Q: What does HSE06 give for TiZn2Sn [P4/mmm, #123]?
A: The density of states within about 0.2 eV of the Fermi energy is 0.247 states/eV per atom, the mean Fermi speed is 7.495 10⁵ m/s, the Hill shear modulus is 62.39 GPa, the aggregate Young's modulus Y (VRH) is 155.4 GPa, the elastic modulus C11 is 194.3 GPa and the elastic modulus C12 is 69.62 GPa.

Q: What does PBEsol give for Ru2Pt [I4/mmm, #139]?
A: The density of states within about 0.2 eV of the Fermi energy is 0.877 states/eV per atom, the mean Fermi speed is 5.440 10⁵ m/s, the polarization-averaged intraband plasma energy is 7.731 eV, the basal-plane Drude plasma energy ħω_p is 8.486 eV, the c-axis Drude plasma frequency is 5.940 eV and the orientation-averaged ρλ product is 5.346 10⁻¹⁶ Ω m².

Q: What does r2SCAN give for VGe [P213, #198]?
A: The density of states within about 0.2 eV of the Fermi energy is 0.483 states/eV per atom.

Task: estimate the r²SCAN+SOC result for HfZrSn [I4mm, #107] (keeping the HfNbSn lattice).
Answer: density of states within about 0.2 eV of the Fermi energy 0.492 states/eV per atom and mean Fermi speed 3.149 10⁵ m/s

Task: estimate the PBEsol result for Ti2Se [P63/mmc, #194] ((0001) in-plane biaxial strain of -3.6%, no out-of-plane cell relaxation).
Answer: density of states within about 0.2 eV of the Fermi energy 0.492 states/eV per atom, energy difference ΔE with respect to the unstrained lattice 37.99 meV per atom and ⟨σ_∥⟩ (tension positive) -10.90 GPa

Task: estimate the LDA (VWN) result for Ti2PtAg [P4/mmm, #123].
Answer: density of states within about 0.2 eV of the Fermi energy 1.139 states/eV per atom and mean Fermi speed 3.771 10⁵ m/s

Q: What does mBEEF give for AlB4N4P [R3m, #160] ([11-20], [1-100] shear strain component = +3.6%)?
A: The density of states within about 0.2 eV of the Fermi energy is 0.017 states/eV per atom.

Task: estimate the PBEsol result for Nb3Co [Pm-3n, #223].
Answer: density of states within about 0.2 eV of the Fermi energy 0.913 states/eV per atom, Hill shear modulus 89.19 GPa, aggregate Young's modulus Y (VRH) 234.1 GPa, elastic modulus C11 400.1 GPa, elastic modulus C12 111.4 GPa and elastic modulus C44 63.95 GPa